{"compound": "PtAu", "space_group": "R-3m", "method": "LDA", "V/N [Å³/atom]": 15.7}